orthorhombic ZrNb₃C₄ [Pmmm] by r2SCAN meta-GGA => formation energy -0.79 eV per atom
monoclinic SrSiNb₂O₈ [C2/m] by DFT-LDA => mean electron effective mass 1.62 electron masses
monoclinic InGaSbP [Cm] by r²SCAN+SOC (remark: doubtful: it includes the strain energy of another functional's geometry) => formation energy -0.27 eV per atom
post-perovskite CaSnO₃ by r2SCAN meta-GGA => lowest optical phonon at the zone centre (negative if imaginary) 90.30 cm⁻¹, mean lattice thermal conductivity at 300 K 13.00 W/(m K), mean lattice thermal conductivity at 300 K with a single isotope of each element 13.26 W/(m K) [experimental value: CaSnO3 (Pnma): thermal conductivity = 0.0327 W/(cm K) (318.7 K, specimen density 5.08 g/cm3, 0.57% water absorption)]